| crystal | space group | case | theory | result |
|---|---|---|---|---|
| BaSr4O5 | I4/m, No. 87 | - | hybrid DFT (HSE06) | calculated electronic band gap 4.0 eV |
| Y3Cu4Si4 | Immm, No. 71 | - | DFT (r2SCAN) | shear modulus 82 GPa; Young modulus 198 GPa |
| NiPd5 | P4/mmm | - | DFT (r2SCAN) | shear modulus 65 GPa; Young modulus 175 GPa |
| NiAl2HfO6 | R3 | - | r2SCAN+U | maximum local magnetic moment 1.68 μ_B; saturation magnetic polarisation Js 0.00 T; FM stabilisation energy against the most favourable competing order -0.7 meV per magnetic atom |
| Mg4In3Al5S16 | P-1 | - | r2SCAN+rVV10 | volumetric mass density 3.17 g/cm³; energy relative to competing phases 3 meV atom⁻¹; cohesive energy 4.24 eV per atom |
| KCr22S36 | P-1, No. 2 | - | DFT (r2SCAN) | volumetric mass density 3.31 g/cm³; energy relative to competing phases 48 meV atom⁻¹; cohesive energy 4.09 eV per atom; total density of states (TDOS) at EF 0.49 per eV per atom |
| Zn24Se6S17 | Pm | (100) surface | DFT (r2SCAN) | surface energy per unit area 0.5 J/m^2 |
| HfMnNi4 | F-43m, No. 216 | - | DFT (r2SCAN) | maximum local magnetic moment 3.92 μ_B; saturation magnetic polarisation Js 0.76 T; Fermi-level spin polarization magnitude 54 %; FM stabilisation energy against the most favourable competing order 88 meV per magnetic atom |